Simulation summary

SnIr₃Sr₂ in R3̄m by r²SCAN -> Re(ε) at 633 nm -13, imaginary part of the dielectric constant at a wavelength of 633 nm 18
Nb₂Ta in I4/mmm by r²SCAN -> Re(ε) at 633 nm -2.2, imaginary part of the dielectric constant at a wavelength of 633 nm 13
Sn₂Al₃AgLa₃ in P6̄2m by r²SCAN -> Re(ε) at 633 nm 0.02, imaginary part of the dielectric constant at a wavelength of 633 nm 28
HfMoCu in P4/nmm by r²SCAN -> Re(ε) at 633 nm 16, imaginary part of the dielectric constant at a wavelength of 633 nm 24